- La3Ni4Cu2 [C2/m, monoclinic]: DFT-r2SCAN elastic tensor component C46 9.6 GPa
- Sc4MgAg3 [Pmmm, orthorhombic]: DFT-r2SCAN elastic tensor component C44 17.7 GPa, elastic tensor component C55 49.6 GPa, elastic tensor component C66 52.7 GPa
- neodymium magnesium titanate (Nd2MgTiO6) [P21/c, monoclinic]: DFT-r2SCAN elastic tensor component C44 118 GPa, elastic tensor component C55 104 GPa, elastic tensor component C66 86.8 GPa, elastic tensor component C15 1.9 GPa, elastic tensor component C25 -4.9 GPa, elastic tensor component C35 5.2 GPa
- tungsten(IV) telluride (WTe2) [C2/m, monoclinic]: r²SCAN+rVV10 elastic tensor component C46 -10.3 GPa
- AgAlSnS4 [Imma, orthorhombic]: DFT-r2SCAN elastic tensor component C11 118 GPa, elastic tensor component C12 39.5 GPa, elastic tensor component C13 64.3 GPa, elastic tensor component C22 143 GPa, elastic tensor component C23 70.2 GPa, elastic tensor component C33 102 GPa
- Tl2Mn(H2P2O7)2·2H2O [P-1, triclinic]: r²SCAN+U elastic tensor component C45 0.3 GPa, elastic tensor component C46 0.4 GPa, elastic tensor component C56 0.4 GPa
- Ti6CN [C2/m, monoclinic]: DFT-r2SCAN (remark: elastically unstable) elastic tensor component C11 311 GPa, elastic tensor component C12 79.6 GPa, elastic tensor component C13 121 GPa, elastic tensor component C22 272 GPa, elastic tensor component C23 63.9 GPa, elastic tensor component C33 305 GPa
- SrRu2Sn2B [P4/mmm, tetragonal]: DFT-r2SCAN elastic tensor component C11 270 GPa, elastic tensor component C12 78.5 GPa, elastic tensor component C13 54.9 GPa, elastic tensor component C33 137 GPa, elastic tensor component C44 59.9 GPa, elastic tensor component C66 97.0 GPa
- Sr2ZnAsP [Cmc21]: r²SCAN+rVV10 elastic tensor component C11 114 GPa, elastic tensor component C12 38.8 GPa, elastic tensor component C13 29.6 GPa, elastic tensor component C22 49.1 GPa, elastic tensor component C23 40.7 GPa, elastic tensor component C33 63.2 GPa
- CoNi2PtN [P4/mmm]: DFT-r2SCAN elastic tensor component C11 389 GPa, elastic tensor component C12 156 GPa, elastic tensor component C13 160 GPa, elastic tensor component C33 402 GPa, elastic tensor component C44 76.6 GPa, elastic tensor component C66 72.8 GPa
- Y2HfNbN4 [P2/m, monoclinic]: DFT-r2SCAN elastic tensor component C46 25.1 GPa
- NpMn2 [Fd-3m, cubic]: DFT-r2SCAN elastic tensor component C11 110 GPa, elastic tensor component C12 44.9 GPa, elastic tensor component C44 48.9 GPa
- AuSb2Xe2F12 [P-1]: r²SCAN+rVV10 elastic tensor component C11 24.9 GPa, elastic tensor component C12 16.8 GPa, elastic tensor component C13 8.2 GPa, elastic tensor component C22 31.3 GPa, elastic tensor component C23 8.7 GPa, elastic tensor component C33 30.1 GPa
- Ag7ZnAl4 [C2/m, monoclinic]: DFT-r2SCAN elastic tensor component C11 154 GPa, elastic tensor component C12 101 GPa, elastic tensor component C13 71.9 GPa, elastic tensor component C22 144 GPa, elastic tensor component C23 74.2 GPa, elastic tensor component C33 180 GPa
- La2CuAu4Ga3 [P-4m2]: DFT-r2SCAN elastic tensor component C11 149 GPa, elastic tensor component C12 58.3 GPa, elastic tensor component C13 94.0 GPa, elastic tensor component C33 134 GPa, elastic tensor component C44 28.4 GPa, elastic tensor component C66 9.5 GPa
- La2ZnCrO6 [P-1, triclinic]: r²SCAN+U elastic tensor component C24 -28.3 GPa, elastic tensor component C25 11.1 GPa, elastic tensor component C26 11.7 GPa, elastic tensor component C34 -2.7 GPa, elastic tensor component C35 -7.0 GPa, elastic tensor component C36 10.0 GPa
- Fe2VS4 [Cm, monoclinic]: DFT-r2SCAN elastic tensor component C11 134 GPa, elastic tensor component C12 45.6 GPa, elastic tensor component C13 42.8 GPa, elastic tensor component C22 124 GPa, elastic tensor component C23 51.2 GPa, elastic tensor component C33 139 GPa
- CaIn2Te4 [I422]: r²SCAN+rVV10 elastic tensor component C11 33.7 GPa, elastic tensor component C12 30.3 GPa, elastic tensor component C13 15.7 GPa, elastic tensor component C33 78.7 GPa, elastic tensor component C44 16.8 GPa, elastic tensor component C66 16.8 GPa
- Mg2FeRuAs2 [C2/m]: DFT-r2SCAN elastic tensor component C44 36.2 GPa, elastic tensor component C55 40.7 GPa, elastic tensor component C66 46.7 GPa, elastic tensor component C15 0.5 GPa, elastic tensor component C25 -4.7 GPa, elastic tensor component C35 -0.1 GPa
- V4GeC2As [P-6m2, hexagonal]: DFT-r2SCAN elastic tensor component C11 306 GPa, elastic tensor component C12 130 GPa, elastic tensor component C13 165 GPa, elastic tensor component C33 298 GPa, elastic tensor component C44 164 GPa
- Co5MnS8 [F-43m, cubic]: DFT-r2SCAN elastic tensor component C11 171 GPa, elastic tensor component C12 73.3 GPa, elastic tensor component C44 62.5 GPa
- C12H16Cl4N2O6Pd [P-1, triclinic]: r²SCAN+rVV10 elastic tensor component C24 2.1 GPa, elastic tensor component C25 6.0 GPa, elastic tensor component C26 -3.9 GPa, elastic tensor component C34 -0.9 GPa, elastic tensor component C35 1.2 GPa, elastic tensor component C36 -3.0 GPa
- La3Ni7Cu2 [R-3m, rhombohedral]: DFT-r2SCAN elastic tensor component C11 173 GPa, elastic tensor component C12 104 GPa, elastic tensor component C13 84.9 GPa, elastic tensor component C33 184 GPa, elastic tensor component C44 31.2 GPa, elastic tensor component C14 5.8 GPa
- Ba4CrNb3O12 [Im-3m, cubic]: r²SCAN+U elastic tensor component C11 306 GPa, elastic tensor component C12 111 GPa, elastic tensor component C44 100 GPa
- Sr2AgSn2 [C2/m, monoclinic]: DFT-r2SCAN elastic tensor component C11 71.3 GPa, elastic tensor component C12 25.1 GPa, elastic tensor component C13 19.7 GPa, elastic tensor component C22 83.9 GPa, elastic tensor component C23 27.3 GPa, elastic tensor component C33 72.9 GPa
- Rh6Sn3B2Bi2 [P-62m, hexagonal]: DFT-r2SCAN elastic tensor component C11 237 GPa, elastic tensor component C12 104 GPa, elastic tensor component C13 98.6 GPa, elastic tensor component C33 287 GPa, elastic tensor component C44 46.9 GPa
- LaPd4In2 [I4/mmm, tetragonal]: DFT-r2SCAN elastic tensor component C11 171 GPa, elastic tensor component C12 113 GPa, elastic tensor component C13 82.5 GPa, elastic tensor component C33 161 GPa, elastic tensor component C44 30.1 GPa, elastic tensor component C66 30.0 GPa
- Mn6O5F7 [C2, monoclinic]: r²SCAN+U elastic tensor component C44 31.7 GPa, elastic tensor component C55 82.9 GPa, elastic tensor component C66 32.4 GPa, elastic tensor component C15 -9.9 GPa, elastic tensor component C25 26.5 GPa, elastic tensor component C35 -16.1 GPa
- CoZr4S8 [C2/m, monoclinic]: DFT-r2SCAN elastic tensor component C44 55.2 GPa, elastic tensor component C55 25.7 GPa, elastic tensor component C66 27.4 GPa, elastic tensor component C15 1.5 GPa, elastic tensor component C25 -7.5 GPa, elastic tensor component C35 9.9 GPa
- Al2C [P63/mmc, hexagonal]: DFT-r2SCAN elastic tensor component C11 321 GPa, elastic tensor component C12 34.9 GPa, elastic tensor component C13 30.4 GPa, elastic tensor component C33 347 GPa, elastic tensor component C44 58.7 GPa
- Sc3Co2Ge4 [C2/m, monoclinic]: DFT-r2SCAN elastic tensor component C11 171 GPa, elastic tensor component C12 96.4 GPa, elastic tensor component C13 48.3 GPa, elastic tensor component C22 198 GPa, elastic tensor component C23 53.9 GPa, elastic tensor component C33 230 GPa
- Rb2Zn3O4 [C2/c, monoclinic]: DFT-r2SCAN elastic tensor component C44 36.9 GPa, elastic tensor component C55 26.0 GPa, elastic tensor component C66 34.4 GPa, elastic tensor component C15 1.5 GPa, elastic tensor component C25 1.5 GPa, elastic tensor component C35 1.8 GPa